Calculated properties

Within r²SCAN, Mg3SnPb2As3Sb3 [Cm] (in the Cd3SnPb2As3Sb3 lattice) is found to have a K0 of 35 GPa. La4TiPS2 [P2/m] was studied in PET-OMat-S (machine-learned potential), where its K0 equals 61 GPa. Within PET-OMat-S (machine-learned potential), HfTi3MoC5 [R3m] is found to have a K0 of 264 GPa. Zr5TiGa2C2 [Amm2] was studied in GGA-PBEsol, where its K0 equals 141 GPa.